Simulation summary

Q: What does HSE06@PBE give for the neutral point defect Sb_Bi in GeBi₂Sb₂Te₇ (P3̄m1, #164) (36-atom cell)?
A: The calculated largest spacing between adjacent energy levels near the Fermi level is 0.427 eV and the calculated electronic gap between occupied and empty levels is 0.427 eV.

Q: What does PBE0@PBE give for a (010)-oriented surface of tantala (Ta₂O₅) (Cmmm, #65) (6.6 Å film)?
A: The calculated VBM–CBM gap is 4.40 eV.
In experiments on bulk Ta2O5 (phase not stated), the band gap is 4.0 eV.